Calculated properties

interstitial O2 in a-InGaZnO4 (cooling rate 270 K/ps) (at a site beside a void where it rests at charge 0 as a triplet O2 molecule, with O bonded to no metal, and O bonded to no metal) was studied in HSE06 (relaxed in HSE06) (remark: a learned potential made the glass; not checked against measurements, and a related check on crystals missed; one site in one model), where its correlation energy U equals 0.03 eV.